DFT-PBEsol gives the (001) surface of BiSeCl (Pnma) (7.5 Å film) a conduction band minimum below the vacuum level of 4.2 eV.
DFT (LDA) predicts that HfZrTaVTe8 (P2/m) has a net magnetic moment μ of 0.0 μB/atom.